DFT results

PET-OMAD-S (machine-learned potential) run on CuAgS(010) surface (Pnma), 7.9 Å thick film finished: surface energy per unit area = 0.3 J/m^2